DFT results

Task: estimate the r2SCAN meta-GGA result for an O atom (bonded to 1 Ga and 2 Zn; 3.74 Å from the defect) at interstitial H (charge +1; as a hydroxyl; nearest metals Ga at 2.5 Å, Zn at 2.7 Å, Zn at 2.7 Å, In at 2.8 Å and Zn at 2.8 Å) in amorphous InGaZnO4 (cooled at 3 K/ps) (remark: such values missed their lab check; a learned potential made the glass).
Answer: quadrupole coupling C_Q of ¹⁷O 3.75 MHz and field-gradient asymmetry η 0.31

Task: estimate the HSE06 on r2SCAN geometries result for an O atom (bonded to 4 Zn; 3.38 Å from the defect) at interstitial H (charge +1; as a hydroxyl; nearest metals Zn at 2.3 Å, Zn at 2.5 Å, Zn at 2.5 Å, In at 2.6 Å and Ga at 2.7 Å) in amorphous In-Ga-Zn-O (In:Ga:Zn = 1:1:4) (remark: such values missed their lab check; a learned potential made the glass).
Answer: quadrupole coupling C_Q of ¹⁷O -3.06 MHz

Task: estimate the HSE06 on r2SCAN geometries result for an O atom (bonded to 2 In and 1 Ga; 2.14 Å from the defect) at an O vacancy (charge 0; the missing O was bonded to 3 In and 1 Ga; nearest metals Ga at 1.4 Å, In at 1.8 Å, In at 2.3 Å, In at 2.9 Å and Ga at 3.7 Å) in amorphous In-Ga-Zn-O (In:Ga:Zn = 3:2:1) (remark: such values missed their lab check; a learned potential made the glass; the structure isn't a minimum in HSE06).
Answer: quadrupole coupling C_Q of ¹⁷O 6.06 MHz

Q: What does HSE06 on r2SCAN geometries give for an O atom (neighbours Zn at 1.85 Å (which has 4 O), Zn at 1.86 Å (4 O), In at 2.02 Å (6 O); 3.45 Å from the defect) at an O vacancy (charge +2; the missing O was bonded to 4 Zn; nearest metals Zn at 2.4 Å, Zn at 2.5 Å, Zn at 2.6 Å, Zn at 2.6 Å and Zn at 3.3 Å) in a-In-Zn-O (cation ratio In:Zn = 1:3) (remark: such values missed their lab check; a learned potential made the glass; includes a lasting rearrangement of the glass)?
A: The quadrupole coupling C_Q of ¹⁷O is 5.22 MHz and the field-gradient asymmetry η is 0.48.

Task: estimate the r2SCAN meta-GGA result for an O atom (bonded to 1 Ga and 3 Zn; 3.39 Å from the defect) at an O vacancy holding one H (charge -1; as H on metal; the missing O was bonded to 1 In and 2 Zn; nearest metals Zn at 1.9 Å, Zn at 2.3 Å, Zn at 2.9 Å, In at 2.9 Å and Zn at 3.3 Å) in amorphous In-Ga-Zn oxide (In:Ga:Zn = 1:1:2) (remark: such values missed their lab check; a learned potential made the glass; it may ionize in a larger cell; metals trap two of the electrons, and in HSE06 such forms are almost never as stable as charge +1; includes a lasting rearrangement of the glass).
Answer: quadrupole coupling C_Q of ¹⁷O 3.39 MHz and field-gradient asymmetry η 0.78

Q: What does HSE06 on r2SCAN geometries give for an O atom (bonded to 1 In and 3 Zn; 3.41 Å from the defect) at interstitial H (charge -1; as H on metal; nearest metals In at 1.8 Å, Zn at 2.2 Å, Zn at 2.5 Å, Zn at 3.2 Å and In at 3.3 Å) in amorphous In-Ga-Zn-O (In:Ga:Zn = 5:1:6) (remark: such values missed their lab check; a learned potential made the glass; usually not the lowest form at this charge)?
A: The quadrupole coupling C_Q of ¹⁷O is 2.19 MHz.

Q: What does r2SCAN meta-GGA give for an O atom (bonded to 2 In and 2 Zn; 2.76 Å from the defect) at an O vacancy holding one H (charge +1; as H on metal; the missing O was bonded to 1 In and 3 Zn; nearest metals Zn at 1.9 Å, In at 1.9 Å, Zn at 2.1 Å, Zn at 2.6 Å and Zn at 3.3 Å) in amorphous In-Zn oxide (In:Zn = 1:1) (remark: such values missed their lab check; a learned potential made the glass)?
A: The quadrupole coupling C_Q of ¹⁷O is 3.57 MHz and the field-gradient asymmetry η is 0.21.

Task: estimate the r2SCAN meta-GGA result for an O atom (bonded to 1 Ga and 2 Zn; 3.21 Å from the defect) at interstitial H (charge -1; as H on metal; nearest metals Zn at 1.8 Å, In at 1.8 Å, Ga at 2.5 Å, Ga at 3.1 Å and In at 3.2 Å) in amorphous In-Ga-Zn-O (In:Ga:Zn = 2:2:1) (remark: such values missed their lab check; a learned potential made the glass; usually not the lowest form at this charge).
Answer: quadrupole coupling C_Q of ¹⁷O 3.08 MHz and field-gradient asymmetry η 0.62

Task: estimate the r2SCAN meta-GGA result for an O atom (bonded to 3 In and 1 Zn; 3.65 Å from the defect) at interstitial H (charge +1; as a hydroxyl; nearest metals In at 2.7 Å, In at 2.8 Å, In at 2.9 Å, In at 2.9 Å and In at 3.0 Å) in amorphous In-Ga-Zn-O (In:Ga:Zn = 2:3:1) (remark: such values missed their lab check; a learned potential made the glass).
Answer: quadrupole coupling C_Q of ¹⁷O -2.14 MHz and field-gradient asymmetry η 0.01

Task: estimate the r2SCAN meta-GGA result for an O atom (bonded to 3 Ga and 1 Zn; to 2 Ga and 1 Zn without the defect; 2.18 Å from the defect) at an O vacancy (charge +2; the missing O was bonded to 2 Ga and 1 Zn; nearest metals Ga at 1.9 Å, Ga at 2.0 Å, Zn at 2.2 Å, Zn at 3.1 Å and Ga at 3.2 Å) in a-Ga-Zn-O (cation ratio Ga:Zn = 1:1) (remark: such values missed their lab check; a learned potential made the glass).
Answer: quadrupole coupling C_Q of ¹⁷O -3.33 MHz and field-gradient asymmetry η 0.47

Q: What does HSE06 on r2SCAN geometries give for an O atom (bonded to 4 In; 2.92 Å from the defect) at an O vacancy holding one H (charge -1; as H on metal; the missing O was bonded to 1 In and 2 Ga; nearest metals Zn at 1.7 Å, In at 1.8 Å, In at 2.3 Å, In at 2.4 Å and Ga at 3.5 Å) in amorphous In-Ga-Zn oxide (In:Ga:Zn = 4:1:1) (remark: such values missed their lab check; a learned potential made the glass; metals trap two of the electrons, and in HSE06 such forms are almost never as stable as charge +1)?
A: The quadrupole coupling C_Q of ¹⁷O is 2.32 MHz.

Q: What does r2SCAN meta-GGA give for an O atom (bonded to 3 Ga and 1 Zn; 3.19 Å from the defect) at interstitial H (charge +1; as a hydroxyl; nearest metals Ga at 2.4 Å, Zn at 2.4 Å, Ga at 2.6 Å, Ga at 3.1 Å and Ga at 3.2 Å) in a-Ga-Zn-O (cation ratio Ga:Zn = 5:1) (remark: such values missed their lab check; a learned potential made the glass)?
A: The quadrupole coupling C_Q of ¹⁷O is 3.73 MHz and the field-gradient asymmetry η is 0.20.

Task: estimate the HSE06 on r2SCAN geometries result for an O atom (bonded to 1 In, 1 Ga and 1 Zn; 2.78 Å from the defect) at an O vacancy holding one H (charge +1; as H on metal; the missing O was bonded to 1 In, 1 Ga and 1 Zn; nearest metals Ga at 2.0 Å, Zn at 2.3 Å, In at 2.7 Å, Zn at 3.3 Å and Zn at 3.5 Å) in amorphous In-Ga-Zn-O (In:Ga:Zn = 1:3:6) (remark: such values missed their lab check; a learned potential made the glass; includes a lasting rearrangement of the glass; the sign means little, as η is near 1).
Answer: quadrupole coupling C_Q of ¹⁷O 3.99 MHz

Task: estimate the LAK on r2SCAN geometries result for an O atom (bonded to 1 In, 1 Ga and 1 Zn; 3.43 Å from the defect) at an O vacancy holding one H (charge -1; as H on metal; the missing O was bonded to 3 In; nearest metals In at 1.5 Å, In at 2.2 Å, Ga at 2.5 Å, In at 2.7 Å and In at 3.5 Å) in amorphous In-Ga-Zn-O (In:Ga:Zn = 3:1:2) (remark: such values missed their lab check; a learned potential made the glass; it may ionize in a larger cell; metals trap two of the electrons, and in HSE06 such forms are almost never as stable as charge +1; includes a lasting rearrangement of the glass).
Answer: quadrupole coupling C_Q of ¹⁷O 2.83 MHz

Task: estimate the r2SCAN meta-GGA result for an O atom (bonded to 2 In and 1 Ga; to 3 In and 1 Ga without the defect; 3.80 Å from the defect) at interstitial H (charge -1; as a hydroxyl; nearest metals Zn at 2.3 Å, Ga at 2.4 Å, In at 2.6 Å, In at 2.6 Å and In at 2.9 Å) in amorphous In-Ga-Zn oxide (In:Ga:Zn = 10:1:1) (remark: such values missed their lab check; a learned potential made the glass; it may ionize in a larger cell; metals trap two of the electrons, and in HSE06 such forms are almost never as stable as charge +1; includes a lasting rearrangement of the glass).
Answer: quadrupole coupling C_Q of ¹⁷O 5.79 MHz and field-gradient asymmetry η 0.38

Q: What does HSE06 on r2SCAN geometries give for an O atom (bonded to 3 In and 1 Zn; 2.99 Å from the defect) at an O vacancy holding two H (charge +2; as one H on metal and a hydroxyl; the missing O was bonded to 4 In and 1 Zn; nearest metals Zn at 2.0 Å, In at 2.3 Å, In at 2.6 Å, In at 2.7 Å and In at 2.8 Å) in amorphous In-Zn oxide (In:Zn = 5:1) (remark: such values missed their lab check; a learned potential made the glass; the sign means little, as η is near 1)?
A: The quadrupole coupling C_Q of ¹⁷O is -2.03 MHz.